Relaxed structures from a DFT study of Sc on Pt's site at the 1/2⟨110⟩ 60° dislocation in Pt (Fm-3m)

They can include metastable forms and reference structures, such as a clean host or a free molecule. Learned potentials proposed many of the starting structures, and made any amorphous part.

The defect in the dipole's cell (Pt629Sc), relaxed in PBEsol with the first 426 atoms held:
630
Lattice="42.2779 0 -0.6929 1.1936 27.1104 0.6847 0 0 8.3149" pbc="T T T"
Pt 24.826 0.915 -0.37
Pt 19.886 1.14 -0.294
Pt 26.504 3.087 -0.287
Pt 14.929 1.365 -0.198
Pt 28.166 5.28 -0.194
Pt 23.306 5.441 -0.23
Pt 25.012 7.633 -0.173
Pt 39.349 7.726 -0.17
Pt 31.406 2.979 -0.138
Pt 41.211 3.319 -0.053
Pt 33.006 5.25 -0.098
Pt 37.839 5.403 -0.083
Pt 29.799 7.508 -0.136
Pt 34.577 7.553 -0.115
Pt 26.667 9.852 -0.117
Pt 36.293 3.096 -0.031
Pt 23.578 12.271 -0.046
Pt 20.491 14.74 0.061
Pt 22.11 16.962 0.119
Pt 6.497 8.136 0.16
Pt 23.827 19.183 0.162
Pt 19.104 19.406 0.208
Pt 20.867 21.591 0.25
Pt 3.283 10.302 0.276
Pt 22.611 23.738 0.27
Pt 24.325 25.874 0.278
Pt 1.832 7.935 0.397
Pt 19.376 26.111 0.375
Pt 3.902 3.552 0.641
Pt 0.425 5.613 0.55
Pt 2.385 1.282 0.67
Pt 5.384 5.79 0.67
Pt 7.409 1.505 0.841
Pt 27.291 0.828 1.023
Pt 22.359 1.022 1.047
Pt 17.409 1.259 1.143
Pt 24.053 3.176 1.091
Pt 12.444 1.446 1.191
Pt 28.954 3.017 1.151
Pt 19.124 3.394 1.151
Pt 9.064 3.68 1.159
Pt 30.59 5.237 1.244
Pt 25.738 5.352 1.16
Pt 20.866 5.542 1.173
Pt 15.929 5.752 1.247
Pt 27.405 7.556 1.227
Pt 22.625 7.728 1.214
Pt 41.734 7.829 1.162
Pt 14.135 3.605 1.255
Pt 35.419 5.313 1.308
Pt 40.266 5.507 1.277
Pt 10.762 5.854 1.346
Pt 32.19 7.507 1.269
Pt 36.963 7.631 1.253
Pt 17.899 7.949 1.26
Pt 13.284 8.148 1.343
Pt 29.034 9.793 1.27
Pt 24.306 9.941 1.27
Pt 19.616 10.17 1.302
Pt 25.925 12.167 1.324
Pt 42.171 1.156 1.377
Pt 38.747 3.204 1.353
Pt 8.763 8.133 1.436
Pt 14.958 10.408 1.369
Pt 21.236 12.392 1.36
Pt 16.558 12.638 1.411
Pt 22.828 14.614 1.423
Pt 2.049 26.11 1.411
Pt 7.009 26.345 1.436
Pt 10.299 10.499 1.458
Pt 11.866 12.784 1.473
Pt 18.149 14.861 1.467
Pt 13.451 15.044 1.499
Pt 8.742 15.061 1.545
Pt 19.773 17.083 1.526
Pt 15.062 17.283 1.539
Pt 10.327 17.362 1.539
Pt 7.154 19.589 1.536
Pt 3.893 21.74 1.505
Pt 8.726 21.892 1.52
Pt 5.439 24.047 1.453
Pt 5.625 10.413 1.583
Pt 7.17 12.741 1.56
Pt 4.032 14.919 1.631
Pt 5.595 17.263 1.58
Pt 21.477 19.298 1.577
Pt 16.719 19.502 1.596
Pt 11.931 19.631 1.558
Pt 23.322 21.483 1.603
Pt 13.566 21.857 1.617
Pt 25.098 23.625 1.606
Pt 10.327 24.161 1.561
Pt 4.186 8.041 1.68
Pt 0.937 10.184 1.742
Pt 2.468 12.557 1.679
Pt 18.426 21.693 1.653
Pt 20.14 23.853 1.695
Pt 15.229 24.049 1.711
Pt 21.849 25.993 1.715
Pt 11.971 26.372 1.709
Pt 16.908 26.219 1.792
Pt 2.878 5.714 1.933
Pt 1.406 3.435 2.005
Pt 4.893 1.414 2.082
Pt 6.46 3.672 2.175
Pt 24.826 0.915 2.402
Pt 19.886 1.14 2.478
Pt 9.943 1.492 2.474
Pt 26.504 3.087 2.484
Pt 21.594 3.28 2.498
Pt 23.306 5.441 2.541
Pt 14.929 1.365 2.573
Pt 31.406 2.979 2.634
Pt 16.637 3.508 2.587
Pt 28.166 5.28 2.577
Pt 18.411 5.65 2.59
Pt 8.079 5.824 2.644
Pt 29.799 7.508 2.636
Pt 25.012 7.633 2.599
Pt 39.349 7.726 2.602
Pt 20.252 7.835 2.617
Pt 36.293 3.096 2.741
Pt 41.211 3.319 2.719
Pt 11.615 3.668 2.662
Pt 33.006 5.25 2.674
Pt 37.839 5.403 2.688
Pt 13.394 5.828 2.683
Pt 34.577 7.553 2.657
Pt 15.576 8.061 2.684
Pt 26.667 9.852 2.654
Pt 21.955 10.049 2.667
Pt 17.285 10.295 2.717
Pt 23.578 12.271 2.726
Pt 11.017 8.177 2.773
Pt 12.629 10.482 2.798
Pt 18.898 12.518 2.77
Pt 14.214 12.732 2.826
Pt 20.491 14.74 2.833
Pt 2.986 23.939 2.84
Pt 4.534 26.236 2.789
Pt 6.497 8.136 2.932
Pt 7.97 10.47 2.898
Pt 9.519 12.784 2.899
Pt 15.803 14.967 2.87
Pt 11.096 15.078 2.904
Pt 22.11 16.962 2.891
Pt 17.423 17.193 2.923
Pt 7.96 17.331 2.938
Pt 12.695 17.344 2.923
Pt 23.827 19.183 2.934
Pt 4.767 19.512 2.939
Pt 9.541 19.634 2.925
Pt 6.312 21.83 2.886
Pt 11.142 21.902 2.95
Pt 7.883 24.131 2.87
Pt 9.486 26.403 2.935
Pt 3.283 10.302 3.048
Pt 4.817 12.664 3.001
Pt 6.387 15.004 2.968
Pt 19.104 19.406 2.98
Pt 14.325 19.58 2.967
Pt 20.867 21.591 3.021
Pt 15.994 21.783 3.035
Pt 22.611 23.738 3.042
Pt 12.779 24.121 3.044
Pt 24.325 25.874 3.05
Pt 17.681 23.958 3.103
Pt 19.376 26.111 3.147
Pt 1.832 7.935 3.169
Pt 14.443 26.308 3.173
Pt 0.425 5.613 3.322
Pt 2.385 1.282 3.441
Pt 3.902 3.552 3.412
Pt 5.385 5.79 3.442
Pt 7.409 1.505 3.613
Pt 27.291 0.828 3.794
Pt 22.359 1.022 3.818
Pt 17.409 1.259 3.915
Pt 28.954 3.017 3.923
Pt 24.053 3.176 3.863
Pt 19.124 3.394 3.923
Pt 9.064 3.68 3.931
Pt 25.738 5.352 3.931
Pt 20.866 5.543 3.944
Pt 41.734 7.829 3.933
Pt 12.444 1.446 3.963
Pt 14.135 3.605 4.027
Pt 30.59 5.237 4.016
Pt 40.266 5.507 4.048
Pt 15.929 5.752 4.018
Pt 32.19 7.507 4.04
Pt 27.405 7.556 3.998
Pt 36.963 7.631 4.025
Pt 22.625 7.728 3.986
Pt 17.9 7.949 4.032
Pt 29.034 9.793 4.042
Pt 24.306 9.941 4.042
Pt 42.171 1.156 4.149
Pt 38.747 3.204 4.125
Pt 35.419 5.313 4.079
Pt 10.763 5.854 4.118
Pt 13.284 8.148 4.114
Pt 19.616 10.17 4.074
Pt 14.958 10.408 4.14
Pt 25.925 12.167 4.095
Pt 21.236 12.392 4.132
Pt 8.763 8.133 4.208
Pt 10.299 10.499 4.23
Pt 16.558 12.638 4.183
Pt 11.866 12.784 4.245
Pt 22.828 14.614 4.195
Pt 18.149 14.861 4.239
Pt 5.439 24.047 4.225
Pt 2.049 26.11 4.182
Pt 7.009 26.345 4.208
Pt 7.17 12.741 4.331
Pt 13.451 15.044 4.271
Pt 8.742 15.061 4.316
Pt 19.773 17.083 4.298
Pt 15.062 17.283 4.311
Pt 10.327 17.362 4.311
Pt 21.477 19.298 4.349
Pt 7.153 19.589 4.308
Pt 11.931 19.631 4.33
Pt 3.893 21.74 4.277
Pt 8.726 21.892 4.292
Pt 10.327 24.161 4.332
Pt 5.625 10.413 4.355
Pt 2.468 12.557 4.45
Pt 4.032 14.919 4.403
Pt 5.595 17.263 4.352
Pt 16.719 19.502 4.367
Pt 23.322 21.483 4.375
Pt 18.426 21.693 4.425
Pt 13.566 21.857 4.389
Pt 25.097 23.625 4.377
Pt 4.186 8.041 4.452
Pt 0.937 10.184 4.514
Pt 20.14 23.853 4.467
Pt 15.229 24.049 4.482
Pt 21.849 25.992 4.487
Pt 11.971 26.372 4.48
Pt 16.908 26.219 4.564
Pt 2.878 5.714 4.705
Pt 1.406 3.435 4.777
Pt 4.894 1.414 4.854
Pt 6.46 3.672 4.947
Pt 24.826 0.915 5.174
Pt 19.886 1.14 5.25
Pt 9.943 1.492 5.246
Pt 14.929 1.365 5.345
Pt 26.504 3.087 5.256
Pt 21.594 3.28 5.27
Pt 28.166 5.28 5.349
Pt 23.306 5.441 5.313
Pt 31.406 2.979 5.406
Pt 16.638 3.508 5.359
Pt 11.615 3.668 5.433
Pt 33.006 5.25 5.445
Pt 18.412 5.65 5.362
Pt 8.079 5.824 5.416
Pt 29.799 7.508 5.408
Pt 25.012 7.633 5.37
Pt 34.577 7.553 5.428
Pt 39.349 7.726 5.373
Pt 20.252 7.835 5.389
Pt 26.667 9.852 5.426
Pt 21.955 10.049 5.439
Pt 36.293 3.096 5.513
Pt 41.211 3.319 5.491
Pt 37.839 5.403 5.46
Pt 13.394 5.828 5.455
Pt 15.576 8.061 5.456
Pt 11.017 8.177 5.545
Pt 17.285 10.295 5.489
Pt 23.578 12.271 5.498
Pt 18.898 12.518 5.542
Pt 12.629 10.482 5.569
Pt 14.214 12.732 5.597
Pt 20.491 14.74 5.604
Pt 15.803 14.967 5.641
Pt 2.986 23.939 5.612
Pt 7.883 24.131 5.642
Pt 4.534 26.236 5.56
Pt 6.497 8.136 5.703
Pt 7.97 10.47 5.67
Pt 9.519 12.784 5.67
Pt 6.387 15.004 5.739
Pt 11.096 15.078 5.675
Pt 22.11 16.962 5.663
Pt 17.423 17.193 5.695
Pt 7.96 17.331 5.71
Pt 12.695 17.344 5.695
Pt 23.827 19.183 5.705
Pt 4.767 19.512 5.711
Pt 9.541 19.634 5.697
Pt 14.325 19.58 5.739
Pt 6.312 21.83 5.658
Pt 11.142 21.902 5.722
Pt 9.486 26.403 5.706
Pt 3.283 10.302 5.819
Pt 4.817 12.664 5.772
Pt 19.104 19.406 5.751
Pt 20.867 21.591 5.793
Pt 15.994 21.783 5.807
Pt 22.61 23.738 5.813
Pt 12.779 24.121 5.815
Pt 24.325 25.874 5.822
Pt 1.832 7.935 5.94
Pt 17.68 23.958 5.875
Pt 19.376 26.111 5.919
Pt 14.443 26.308 5.944
Pt 0.425 5.613 6.093
Pt 2.385 1.282 6.213
Pt 3.902 3.552 6.184
Pt 5.385 5.79 6.213
Pt 7.409 1.505 6.384
Pt 27.291 0.828 6.566
Pt 22.359 1.022 6.59
Pt 24.053 3.176 6.634
Pt 17.409 1.259 6.687
Pt 12.444 1.446 6.735
Pt 28.954 3.017 6.695
Pt 19.124 3.394 6.695
Pt 9.064 3.68 6.702
Pt 25.738 5.352 6.703
Pt 20.866 5.543 6.716
Pt 41.734 7.829 6.705
Pt 14.135 3.605 6.798
Pt 30.59 5.237 6.788
Pt 40.266 5.507 6.82
Pt 15.929 5.752 6.79
Pt 32.19 7.507 6.812
Pt 27.405 7.556 6.77
Pt 36.963 7.631 6.797
Pt 22.625 7.728 6.758
Pt 17.9 7.949 6.803
Pt 29.034 9.793 6.814
Pt 24.306 9.941 6.814
Pt 19.616 10.17 6.846
Pt 42.171 1.156 6.921
Pt 38.747 3.204 6.897
Pt 35.419 5.313 6.851
Pt 10.762 5.854 6.889
Pt 13.284 8.148 6.886
Pt 14.958 10.408 6.912
Pt 25.925 12.167 6.867
Pt 21.236 12.392 6.904
Pt 8.763 8.133 6.98
Pt 10.299 10.499 7.002
Pt 16.558 12.638 6.954
Pt 11.866 12.784 7.017
Pt 22.828 14.614 6.966
Pt 18.149 14.861 7.011
Pt 13.451 15.044 7.042
Pt 3.893 21.74 7.048
Pt 5.439 24.047 6.996
Pt 2.049 26.11 6.954
Pt 7.009 26.345 6.979
Pt 5.625 10.413 7.126
Pt 7.17 12.741 7.103
Pt 8.742 15.061 7.088
Pt 19.773 17.083 7.07
Pt 5.595 17.263 7.123
Pt 15.062 17.283 7.083
Pt 10.327 17.362 7.083
Pt 21.477 19.298 7.12
Pt 16.719 19.502 7.139
Pt 7.153 19.589 7.08
Pt 11.931 19.631 7.101
Pt 23.322 21.483 7.147
Pt 8.726 21.892 7.063
Pt 25.097 23.625 7.149
Pt 10.327 24.161 7.104
Pt 4.186 8.041 7.224
Pt 2.468 12.557 7.222
Pt 4.032 14.919 7.174
Pt 18.426 21.693 7.196
Pt 13.566 21.857 7.16
Pt 20.14 23.853 7.239
Pt 0.937 10.184 7.286
Pt 15.229 24.049 7.254
Pt 21.849 25.992 7.259
Pt 16.908 26.219 7.336
Pt 11.971 26.372 7.252
Pt 1.406 3.435 7.549
Pt 2.878 5.714 7.477
Pt 4.893 1.414 7.625
Pt 6.46 3.672 7.718
Pt 9.943 1.492 8.018
Pt 21.594 3.28 8.042
Pt 16.637 3.508 8.131
Pt 18.411 5.65 8.134
Pt 11.615 3.668 8.205
Pt 8.079 5.824 8.187
Pt 13.393 5.828 8.227
Pt 20.252 7.835 8.16
Pt 15.576 8.061 8.227
Pt 21.955 10.049 8.211
Pt 11.017 8.177 8.317
Pt 17.285 10.295 8.261
Pt 12.629 10.482 8.341
Pt 18.898 12.518 8.314
Pt 4.533 26.236 8.332
Pt 7.97 10.47 8.442
Pt 14.214 12.732 8.369
Pt 9.519 12.784 8.442
Pt 15.803 14.967 8.413
Pt 11.096 15.078 8.447
Pt 6.312 21.83 8.429
Pt 2.986 23.939 8.384
Pt 7.883 24.131 8.414
Pt 4.817 12.664 8.544
Pt 6.387 15.004 8.511
Pt 17.423 17.193 8.467
Pt 7.96 17.331 8.482
Pt 12.695 17.344 8.467
Pt 4.767 19.512 8.483
Pt 9.541 19.634 8.468
Pt 14.325 19.58 8.511
Pt 11.142 21.902 8.493
Pt 9.485 26.403 8.478
Pt 15.994 21.783 8.578
Pt 17.68 23.958 8.647
Pt 12.779 24.121 8.587
Pt 14.443 26.308 8.716
Pt 29.756 0.775 -0.313
Pt 40.86 10.071 -0.26
Pt 42.398 12.439 -0.329
Pt 36.132 9.883 -0.155
Pt 37.694 12.224 -0.2
Pt 39.258 14.576 -0.237
Pt 34.729 0.791 -0.054
Pt 31.404 9.775 -0.115
Pt 28.278 12.092 -0.073
Pt 32.989 12.084 -0.113
Pt 34.562 14.431 -0.12
Pt 36.108 16.769 -0.128
Pt 39.679 1.024 0.016
Pt 29.866 14.348 -0.04
Pt 25.17 14.496 0.014
Pt 31.44 16.634 -0.015
Pt 32.984 18.985 0.029
Pt 26.771 16.725 0.063
Pt 28.446 18.983 0.101
Pt 30.92 21.268 0.122
Pt 25.804 21.381 0.183
Pt 27.599 23.531 0.19
Pt 32.641 23.479 0.215
Pt 29.287 25.694 0.241
Pt 36.171 21.359 0.296
Pt 34.295 25.67 0.427
Pt 37.788 23.555 0.709
Pt 39.337 25.839 0.75
Pt 42.79 23.824 0.787
Pt 41.301 21.528 0.872
Pt 40.047 12.319 1.127
Pt 41.608 14.693 1.076
Pt 39.95 19.198 1.068
Pt 32.24 0.761 1.189
Pt 38.497 9.963 1.186
Pt 35.34 12.144 1.236
Pt 36.913 14.46 1.223
Pt 38.457 16.818 1.182
Pt 33.853 3.011 1.311
Pt 33.769 9.814 1.259
Pt 30.636 12.06 1.295
Pt 32.217 14.36 1.31
Pt 33.771 16.684 1.325
Pt 35.28 19.03 1.309
Pt 37.201 0.897 1.401
Pt 27.517 14.402 1.374
Pt 29.101 16.648 1.411
Pt 24.441 16.837 1.479
Pt 30.697 18.948 1.475
Pt 26.151 19.07 1.522
Pt 28.345 21.306 1.537
Pt 33.594 21.299 1.496
Pt 2.392 19.42 1.596
Pt 30.117 23.475 1.558
Pt 26.804 25.77 1.632
Pt 0.879 17.066 1.697
Pt 31.78 25.667 1.673
Pt 35.204 23.517 1.75
Pt 36.832 25.712 2.046
Pt 41.829 25.978 2.13
Pt 38.809 21.407 2.209
Pt 40.3 23.684 2.186
Pt 42.397 12.437 2.443
Pt 42.31 19.314 2.352
Pt 29.755 0.778 2.458
Pt 40.859 10.069 2.513
Pt 39.261 14.569 2.534
Pt 40.806 16.944 2.474
Pt 36.13 9.875 2.619
Pt 37.697 12.198 2.577
Pt 37.57 19.075 2.598
Pt 34.73 0.793 2.718
Pt 31.403 9.779 2.656
Pt 28.28 12.092 2.697
Pt 32.989 12.085 2.659
Pt 29.867 14.35 2.732
Pt 34.563 14.412 2.655
Pt 36.107 16.74 2.654
Pt 39.677 1.023 2.787
Pt 25.169 14.495 2.785
Pt 31.435 16.635 2.759
Pt 26.768 16.721 2.835
Pt 33.002 18.994 2.789
Pt 28.428 18.984 2.878
Pt 30.971 21.279 2.886
Pt 1.468 21.645 2.921
Pt 3.234 17.173 3.016
Pt 25.811 21.381 2.953
Pt 27.601 23.532 2.961
Pt 32.652 23.474 2.974
Pt 29.286 25.696 3.011
Pt 1.68 14.812 3.083
Pt 36.165 21.366 3.052
Pt 34.292 25.682 3.198
Pt 37.778 23.546 3.487
Pt 39.33 25.833 3.522
Pt 41.309 21.525 3.641
Pt 42.79 23.824 3.559
Pt 41.609 14.694 3.847
Pt 39.937 19.199 3.811
Pt 40.048 12.32 3.9
Pt 32.241 0.76 3.963
Pt 33.769 9.815 4.032
Pt 38.497 9.964 3.962
Pt 35.34 12.146 4.011
Pt 36.913 14.47 3.982
Pt 38.455 16.827 3.955
Pt 33.853 3.01 4.083
Pt 30.636 12.061 4.068
Pt 27.516 14.402 4.146
Pt 32.219 14.363 4.084
Pt 33.77 16.696 4.1
Pt 35.268 19.063 4.144
Pt 37.2 0.897 4.173
Pt 29.102 16.649 4.186
Pt 30.705 18.949 4.206
Pt 24.441 16.837 4.252
Pt 26.151 19.07 4.294
Pt 28.342 21.308 4.31
Pt 33.585 21.305 4.288
Pt 30.117 23.477 4.325
Pt 2.389 19.42 4.37
Pt 31.777 25.672 4.439
Pt 26.803 25.771 4.404
Pt 0.878 17.066 4.47
Pt 35.179 23.526 4.519
Pt 36.83 25.709 4.818
Pt 41.832 25.981 4.901
Pt 38.837 21.41 4.98
Pt 40.309 23.689 4.956
Pt 42.29 19.315 5.125
Pt 29.757 0.776 5.231
Pt 42.398 12.439 5.215
Pt 40.804 16.953 5.244
Pt 40.86 10.071 5.285
Pt 39.259 14.579 5.305
Pt 31.404 9.776 5.427
Pt 36.132 9.884 5.391
Pt 32.989 12.086 5.429
Pt 37.693 12.226 5.35
Pt 34.563 14.434 5.429
Pt 36.101 16.784 5.432
Pt 37.577 19.091 5.372
Pt 34.73 0.791 5.489
Pt 28.277 12.092 5.468
Pt 29.866 14.349 5.503
Pt 31.442 16.637 5.532
Pt 39.677 1.024 5.559
Pt 25.17 14.496 5.557
Pt 26.772 16.726 5.607
Pt 32.991 18.995 5.576
Pt 28.447 18.985 5.65
Pt 30.917 21.269 5.653
Pt 25.803 21.381 5.725
Pt 1.467 21.641 5.693
Pt 27.598 23.532 5.732
Pt 32.636 23.487 5.738
Pt 3.234 17.173 5.788
Pt 36.193 21.393 5.785
Pt 29.287 25.694 5.783
Pt 1.679 14.811 5.855
Pt 34.296 25.673 5.978
Pt 37.799 23.557 6.264
Pt 42.792 23.823 6.33
Pt 39.335 25.839 6.293
Pt 41.304 21.526 6.417
Pt 41.607 14.696 6.619
Pt 39.919 19.203 6.596
Pt 32.24 0.758 6.734
Pt 38.497 9.97 6.732
Pt 40.048 12.325 6.67
Pt 38.46 16.831 6.722
Pt 33.77 9.815 6.802
Pt 30.631 12.051 6.839
Pt 35.34 12.157 6.781
Pt 36.907 14.504 6.758
Pt 37.199 0.896 6.945
Pt 33.853 3.01 6.855
Pt 32.21 14.344 6.854
Pt 27.516 14.402 6.917
Pt 33.777 16.716 6.872
Sc 35.276 19.135 6.895
Pt 29.105 16.65 6.956
Pt 24.443 16.838 7.023
Pt 30.724 18.945 6.995
Pt 33.457 21.303 7.048
Pt 26.152 19.071 7.065
Pt 2.387 19.419 7.141
Pt 28.325 21.306 7.081
Pt 30.114 23.474 7.099
Pt 0.877 17.067 7.241
Pt 31.778 25.665 7.216
Pt 26.804 25.77 7.176
Pt 35.188 23.491 7.292
Pt 36.825 25.707 7.589
Pt 40.307 23.686 7.73
Pt 41.832 25.979 7.673
Pt 38.806 21.409 7.754
Pt 42.292 19.316 7.893
Pt 40.805 16.951 8.017
Pt 37.587 19.066 8.132
Pt 1.466 21.642 8.465
Pt 1.679 14.812 8.626
Pt 3.234 17.172 8.558
